Computed values

formula, space group, theory, remark, energy of mixing from Ti3Ni4Ge2Si2 and Ti3Ni4Ge2Sn2 in the Immm structure [meV/atom]
orthorhombic Ti3Ni4Ge2SnSi, "Imm2, no. 44", vdW-DF-cx, doubtful: it includes the strain energy of another functional's geometry, 2.674